Calculated properties

hybrid DFT (HSE06) run on zinc-blende ZnS, P incorporated on the S sublattice, energetically preferred configuration in each charge state (remark: not checked against measurements) finished: defect relaxation volume for q = 0 = 3.4 Å^3, slope of the defect formation energy versus biaxial strain in the (001) plane (tensile positive) for charge state 0 = -13 meV/%, strain sensitivity of the defect formation energy under [110] uniaxial tensile stress, signed minimum over orientations (q = 0) = -20 meV/%, rate of change of the formation energy with uniaxial-stress tensile strain along [110], q = 0, highest value over orientations = 6 meV/%
r2SCAN+rVV10 run on silicon (001) (clean, 2x1 reconstruction), band of the Si-H stretch of SiH bonded to Ge and two Si (one mode per cell) at the reacting site after the step SiH2Cl2(g) → SiHCl2* + H* (at the two atoms of one dimer (bare Si and bare Ge)), computational cell 2.4 nm² in area (remark: the product may have lower forms) finished: ω_harm = 2165 cm⁻¹, anharmonic frequency (Morse estimate) = 2085 cm⁻¹, ν̃_harm with H replaced by ²H = 1558 cm⁻¹